{"compound": "FeHfSbO6", "space_group": "P42nm", "method": "r2SCAN+U shifted to the HSE06 gap", "refractive index at long wavelengths": 2.06, "electronic permittivity": 4.23, "refractive index at 589 nm": 2.11, "birefringence at long wavelengths": 0.106, "birefringence at 589 nm": 0.110, "Abbe number": 25}
{"compound": "La2PdAg", "space_group": "Amm2", "method": "r2SCAN", "mean Bader basin volume (La) [Å³]": 25.0, "mean Bader basin volume (Pd) [Å³]": 29.9, "mean Bader basin volume (Ag) [Å³]": 28.9}
{"compound": "calcium silver hafnium fluoride (CaAg2HfF8)", "space_group": "Pmmm, no. 47", "method": "r2SCAN shifted to the HSE06 gap", "onset of direct absorption at 1 per μm [eV]": 5.68, "calculated onset above band gap [eV]": 1.16, "onset of direct absorption at 10 per μm [eV]": 6.44, "direct absorption at 589 nm [per μm]": 0.00, "efficiency of an ideal solar cell 0.5 μm thick by direct absorption [%]": 0.0}
{"compound": "As6CCa10O27", "space_group": "P1, no. 1", "method": "r2SCAN", "formation energy [eV per atom]": -2.50}
{"compound": "magnesium tin chloride (Mg5SnCl12)", "space_group": "C2/m, no. 12", "method": "r2SCAN+rVV10", "mean Bader charge (Mg) [e]": 1.74, "mean Bader charge (Sn) [e]": 1.32, "mean Bader charge (Cl) [e]": -0.83}
{"compound": "NaCu(IO3)3", "space_group": "P-1", "method": "r2SCAN", "electron mass (at 15° from b) [m_e]": 12}
{"compound": "calcium platinum copper boride (CaPt6CuB2)", "space_group": "P6/mmm, no. 191", "method": "r2SCAN", "states at Fermi level with spin-orbit coupling [per eV per atom]": 0.31, "cohesive energy with spin-orbit coupling [eV/atom]": 5.43}
{"compound": "strontium bismuth gallium oxide (Sr2BiGaO6)", "space_group": "P21/c, no. 14", "method": "r2SCAN shifted to the HSE06 gap", "refractive index at long wavelengths": 2.19, "electronic permittivity": 4.78, "refractive index at 589 nm": 2.40, "birefringence at long wavelengths": 0.018, "birefringence at 589 nm": 0.013, "onset of direct absorption at 1 per μm [eV]": 2.42}